Within r²SCAN+rVV10 with HSE06 band edges, Dy$_{La}$ in monoclinic La$_4$N$_2$Se$_3$ in C2/c, no. 15 (8f (0.16, 0.42, 0.57), growth conditions giving the lowest defect formation energy) (remark: further charges may be stable) is found to have a formation energy ΔE$_f$ with the Fermi level at the center of the bandgap of 0.41 eV.